First-principles data

Task: estimate the PET-OMat-S (machine-learned potential) result for hexagonal YPd2Al in P6_3/mmc.
Answer: V/N 19 Å3/atom

Q: What does PET-OMAD-S (machine-learned potential) give for orthorhombic Ga5As3Se3 in Pmm2?
A: The bulk modulus K is 44 GPa.

Task: estimate the r2SCAN meta-GGA result for Sr2Ni2GaGe in P4mm.
Answer: electronic density of states near the Fermi level (within about 0.2 eV) 0.759 states/eV per atom

Q: What does WC give for LiHfPtIn in F-43m?
A: The formation energy per atom is -0.8 eV per atom.

Task: estimate the OFR2 result for cubic VMo in Pm-3m (1/1 superlattice).
Answer: electronic density of states near the Fermi level (within about 0.4 eV) 0.855 states/eV per atom

Task: estimate the DFT-LDA result for orthorhombic Ti3GaC in Cmcm (uniaxially strained by -2.4% along [001]).
Answer: electronic density of states near the Fermi level (within about 0.2 eV) 0.726 states/eV per atom

Task: estimate the GW (G₀W₀@PBEsol) result for rhombohedral ScIn2AlN4 in R3m (biaxially strained by +1% in the (0001) plane).
Answer: calculated direct gap E_g,dir 2.446 eV

Task: estimate the DFT (PBEsol) result for hexagonal TiAu2Ga in P6_3/mmc (in the unit cell of TiPt2Ga).
Answer: electronic density of states near the Fermi level (within about 0.2 eV) 0.679 states/eV per atom